DFT results

hybrid DFT (HSE06) predicts that hexagonal AgCsSe (P6_3/mmc) has a calculated smallest valence-to-conduction band gap at the same k-point of 1.214 eV.

WC gives monoclinic LaO10Pd4Y3 (Pm) a calculated VBM–CBM gap of 1.19 eV.